Simulation summary

According to transition-state theory on r2SCAN+rVV10, the reaction O-H* + Ru(EtCp)2 → O-Ru(EtCp)* + EtCpH (Ru(EtCp)2 = bis(ethylcyclopentadienyl)ruthenium) at a full inhibitor layer of acetic acid (bound by AcOH + OH* → C2H3O2* + H2O; 3.4 per nm²), less one molecule per cell, on a-SiO$_{2}$ with a surface OH coverage of 4.1 per nm² (1.45 nm² cell, gas at 10 Pa) (remark: not checked against measurements; one patch of a glass that a learned potential made; the slab has a lower form; with estimated vibrations) has a log10 of the first-order rate constant for desorption of the gaseous product in s⁻¹ at 250 °C of 6.1 and a log10 of the reaction probability at 250 °C of -20.5.